Q: What does r2SCAN give for the Heusler Ru2MnGe(331) surface?
A: The E_vac − E_F is 4.51 eV.

Q: What does r2SCAN give for Cs8SnSb4 (Fd-3m)?
A: The shear elastic modulus is 6 GPa and the modulus of elasticity in tension is 14 GPa.

Q: What does r2SCAN give for Hf4Nb2O13 (Ima2)?
A: The magnetization M is 0.00 μ_B/atom.

Q: What does r2SCAN give for ordered CuMgHg1.5Cd0.5GaTe5 (C2)?
A: The volume per atom is 31.7 Å³/atom.

Q: What does r2SCAN give for the LiCuSb2Te4(11-20) surface (R3m)?
A: The surface energy is 0.25 J/m2.

Q: What does HSE06+D3 give for Mg(OH)Br (magnesium hydroxybromide) (P3m1)?
A: The ΔE_f is -1.76 eV/atom.

Task: estimate the r2SCAN result for PrIr2Si2 (P4/nmm).
Answer: ΔE_f -1.10 eV/atom

Task: estimate the PBEsol result for the Pb2SnTa4O13(001) surface (Cm).
Answer: surface energy 0.86 J/m2

Q: What does r²SCAN+rVV10 give for ordered SiTe0.5S1.5 (P21/c)?
A: The magnetization M is 0.00 μ_B/atom.

Q: What does r2SCAN give for PdGaAs (F-43m)?
A: The shear elastic modulus is 2.8 GPa and the modulus of elasticity in tension is 8.2 GPa.

Task: estimate the PBEsol result for Sc3SnN (Pm-3m).
Answer: bulk elastic modulus 118 GPa

Task: estimate the r²SCANh result for CsLuGeO4 (Pna21).
Answer: calculated direct band gap 5.07 eV, volumetric mass density 5.09 g/cc and E_compound − E_competing phases 73 meV atom⁻¹